First-principles data

We ran DFT (r2SCAN) on orthorhombic ScTcAl (Imma) and found that its energy of formation is -0.5 eV/atom.
We ran Boltzmann equation in PBEsol on magnesiochromite (magnesium chromite) (temperature: 300) and found that its mean width of the phonons, as a share of their frequency, at 300 K by the Boltzmann equation in PBEsol is 0.63 % and its share of the lattice thermal conductivity that is tunnelling between modes at 300 K by the Boltzmann equation in PBEsol is 1.50 %.
When tetragonal CaY2O2 (I4/mmm) is calculated with r2SCAN+rVV10, the width of the clear window above the lowest plasmon is 1.35 eV, the width of the hyperbolic range of photon energy is 0.29 eV, the chroma C* is 49, the lightness L* is 74, the redness a* is -9 and the yellowness b* is 48.
We ran r2SCAN+rVV10 on orthorhombic SrCu2GeSe4 (Ama2) and found that its volume is 23 Å³/atom.
When alpha-BaZn2As2 (Pnma) is calculated with derived from AMSET without the carriers' screening of phonons (r2SCAN's bands fitted to HSE06's, with spin-orbit coupling), and from the phonons' Boltzmann equation (r2SCAN), the peak figure of merit with electrons at 600 K for the lattice scaled from 300 K is 0.3974.
When orthorhombic CsNaTiO3 (Cmcm) is calculated with hybrid DFT (HSE06), the static permittivity is 11.
When rhombohedral Ni4Sb3Te5 (R3) is calculated with r2SCAN+rVV10, the volume is 21 Å³/atom.
We ran DFT (r2SCAN) on the (100) surface of K2SnBi (Pbcm) and found that its surface energy is 0.3 J/m2.